Calculated properties

Within AMSET without the carriers' screening of phonons (r2SCAN's bands fitted to HSE06's, with spin-orbit coupling), calcite-type InBO3 is found to have a mobility of electrons at 900 K by AMSET of 6 cm²/(V s), a peak power factor with electrons at 900 K by AMSET of 2.3 μW/(cm K²), a Seebeck coefficient with 10¹⁹ electrons per cm³ at 900 K by AMSET of -328 μV/K, a peak figure of merit with electrons at 900 K for an assumed lattice of 0.17, a mobility of electrons at 900 K by AMSET along the second-best axis of 7 cm²/(V s) and a rate at which polar phonons scatter electrons in the pure crystal at 900 K of 554.4 per ps.
Within r2SCAN's bands fitted to HSE06's (with spin-orbit coupling), tetragonal ordered HgGe0.5Si0.5P2 (#82) is found to have a band gap of the bands used, in HSE06 with spin-orbit coupling of 1.44 eV.